First-principles data

Calculations on K2CuRhBr6 in #225 with HSE06 yield a computed energy gap of 1.02 eV.